Compound  Space group  Case  Method  Work function [eV]
Sc3TlB (scandium thallium boride)  Pm-3m  (210) surface  r2SCAN  3.22
Ta-Be compound Ta2Be  I4/mcm  (001) surface  r2SCAN  5.01
Ti-Nb-Mo compound TiNb4Mo3  R-3m  (01-12) surface  PBEsol  3.96
Ni-Pt-Al compound Ni3PtAl4  P4/mmm  (001) surface, no spin  r2SCAN  4.93